Simulation summary

With vdW-DF2, we obtain for atomic O/Cu(110), clean surface (0.93/nm² coverage) a shortest O-Cu bond length between adsorbate and surface of 2.07 Å.